{"formula": "TiN/o-Hf0.5Zr0.5O2/TiN stack in short circuit ((001)-oriented Pca2_1 film, Ti-terminated (111) electrodes)", "case": "8 cation planes thick, ordered alloy, at -2% biaxial strain, rock-salt TiN strained to fit the film, abrupt single-domain model, polarization counted from cubic fluorite", "xc": "r²SCAN+rVV10", "remark": "not checked against measurements", "out-of-plane zero-field polarization of the structure at the film center, relative to cubic fluorite [μC/cm2]": 56.3, "mid-film electric displacement [μC/cm2]": 55.2, "ε_zz at the film center (relative to bulk at the same in-plane lattice) [%]": 0.0, "mean out-of-plane polar shift between the cation and anion sublattices in the bulk [Å]": 0.30}
{"formula": "hexagonal wurtzite Al0.67Sc0.33N(0001) slab between the Ti-terminated (111) surfaces of two TiN electrodes shorted together", "case": "8 cation planes thick, ordered alloy with zigzag chains of the rarer cation, rock-salt TiN strained to fit the film, abrupt single-domain model, with 1 N added for each outermost cation at its top interface, polarized toward the top interface", "xc": "r²SCAN+rVV10", "remark": "not checked against measurements; the electrode is strained by up to 5.6%", "polarisation perpendicular to the film for its central atomic structure at E = 0, relative to the h-BN-like layered phase [μC/cm2]": 113.3, "mid-film electric displacement [μC/cm2]": 117.3, "ε_zz at the film center (relative to bulk at the same in-plane lattice) [%]": 0.8}